Calculated properties

MACE-MPA-0 (machine-learned potential) predicts that YRhAl5 (P4/mmm) has a lowest zone-center optical phonon frequency (negative if imaginary) of 148.6 1/cm.

PET-MAD-S 1.6 (machine-learned potential) predicts that LaNNi2P (Cmcm, No. 63) has a lowest zone-center optical phonon frequency (negative if imaginary) of 104.7 1/cm.